We ran DFT-HSE06 on Zr on the Al site adjacent to a N interstitial (Zr<sub>Al</sub>–N<sub>i</sub>) in wurtzite aluminum nitride (P6<sub>3</sub>mc) (charge -1, spin 1/2, about C1 symmetry, nucleus: N with 2 Al at 1.78 to 1.89 Å and 1 Zr at 2.04 Å, part of the defect and with the most spin) (remark: this charge is never the stable one) and found that its spin-up minus spin-down p occupation in the atom's PAW sphere is 0.284 electrons.
When Br on the O site (BrO) in c-indium oxide (charge +2, spin 1/2, about C1 symmetry, nucleus: O with 4 In at 2.27 to 2.54 Å and 1 Br at 2.36 Å, with the most spin) is calculated with DFT-HSE06, the spin-up minus spin-down p occupation in the atom's PAW sphere is 0.541 electrons.
When Y on the Zr site (YZr) in ordered Hf<sub>0.5</sub>Zr<sub>0.5</sub>O<sub>2</sub> (Pc) (polar orthorhombic phase, Hf and Zr in alternate (001) planes, charge +1, spin 1, about C1 symmetry, nucleus: O with 1 Zr at 2.13 Å, 1 Hf at 2.19 Å and 1 Y at 2.38 Å, with the most spin) is calculated with DFT-HSE06 (remark: a lower, rearranged state exists), the spin-up minus spin-down p occupation in the atom's PAW sphere is 0.648 electrons.
We ran DFT-HSE06 on B on the Mg site adjacent to Ti on the Mg site (BMg–TiMg) in rocksalt magnesium oxide (charge -1, spin 1, about Cs symmetry, nucleus: O with 5 Mg at 1.96 to 2.06 Å, 4.79 Å from the atom with the most spin) and found that its spin-up minus spin-down p occupation in the atom's PAW sphere is 0.032 electrons.
We ran DFT-HSE06 on Ge on the Ga site adjacent to the N vacancy (GeGa–VN) in α-gallium nitride (charge +1, spin 1/2, about C3v symmetry, nucleus: N with 1 Ge at 1.92 Å and 3 Ga at 1.97 Å, 1.92 Å from the atom with the most spin, mean of 3 alike) and found that its spin-up minus spin-down p occupation in the atom's PAW sphere is 0.043 electrons.
We ran DFT-HSE06 on Mg on Al's site next to Y on Al's site in alpha-Al2O3 (R-3c) (charge +2, spin 3/2, about C1 symmetry, nucleus: O with 3 Al at 1.87 to 2.02 Å, 4.75 Å from the atom with the most spin) and found that its spin-up minus spin-down p occupation in the atom's PAW sphere is 0.562 electrons.
When Ba on the Hf site adjacent to Nb on the Hf site (BaHf–NbHf) in m-hafnium oxide (charge 0, spin 1/2, about C1 symmetry, nucleus: O with 2 Hf at 2.00 to 2.06 Å, 1 O at 2.04 Å and 1 Ba at 2.45 Å, 2.04 Å from the atom with the most spin) is calculated with DFT-HSE06 (remark: this charge is never the stable one), the spin-up minus spin-down p occupation in the atom's PAW sphere is 0.374 electrons.
We ran DFT-HSE06 on N on the O site adjacent to Na in an interstitial position (N<sub>O</sub>–Na<sub>i</sub>) in α-quartz silica (charge -1, spin 1/2, about C1 symmetry, nucleus: O with 2 Si at 1.63 Å, 4.08 Å from the atom with the most spin) (remark: this charge is never the stable one) and found that its spin-up minus spin-down p occupation in the atom's PAW sphere is 0.003 electrons.